At the r2SCAN level, Sr2CaAg3 (P-3m1) shows a volume of 28.1 Å³/atom.
According to PBEsol, MnRhCoGa (F-43m) has a density of states within about 0.4 eV of the Fermi level of 0.607 states/eV per atom, a spin polarisation near the Fermi level of 66.21 % and a largest spin moment on one atom of 3.038 μB.